First-principles data

## TaGaP (tantalum gallium phosphide) [P4/nmm]
WC results
enthalpy of formation: -0.50 eV per atom

## BaSr2Sb2 (barium strontium antimonide) [P-3m1]
PET-OMAD-S (machine-learned potential) results
enthalpy of formation: -1.04 eV per atom

## magnesium orthogermanate [Imma]
DFT-HSE06 results
remark: doubtful: it includes the strain energy of another functional's geometry
enthalpy of formation: -2.43 eV per atom

## intermetallic ZrAuMg4 [P6/mmm]
PET-OMAD-S (machine-learned potential) results
enthalpy of formation: -0.12 eV per atom

## intermetallic NbCd2Ag [P4/mmm]
mBEEF results
enthalpy of formation: 0.06 eV per atom

## Mg2AlIn3O8 (magnesium aluminum indium oxide) [R-3m]
r²SCAN+D3(BJ) results
remark: doubtful: it includes the strain energy of another functional's geometry
enthalpy of formation: -2.40 eV per atom

## Na2Ta2SeS3 [P3m1]
SCAN+rVV10 results
enthalpy of formation: -1.29 eV per atom

## intermetallic SrPd4Ag [F-43m]
PET-MAD-S 1.6 (machine-learned potential) results
enthalpy of formation: -0.37 eV per atom

## Mg2CdZnO4 [P4mm]
DFT-PBEsol results
enthalpy of formation: -1.92 eV per atom

## intermetallic LiYAuIn [F-43m]
DFT-PBEsol results
enthalpy of formation: -0.69 eV per atom

## PtAgCu2 [Cmmm]
DFT-HSE06 results
enthalpy of formation: -0.12 eV per atom

## Zr3TiNb2N6 (zirconium titanium niobium nitride) [C2/m]
r²SCAN-L results
enthalpy of formation: -1.60 eV per atom

## RuAl5 [Pmmm]
DFT-HSE06 results
remark: doubtful: it includes the strain energy of another functional's geometry
enthalpy of formation: -0.32 eV per atom

## ZnPtO3 [R3c]
DFT-PBEsol results
enthalpy of formation: -0.89 eV per atom

## In2Ga3BAs6 [Pmm2]
DFT-HSE06 results
remark: doubtful: it includes the strain energy of another functional's geometry
enthalpy of formation: -0.22 eV per atom

## CsMgZn3As3 (cesium magnesium zinc arsenide) [Pmm2]
DFT-PBEsol results
enthalpy of formation: -0.38 eV per atom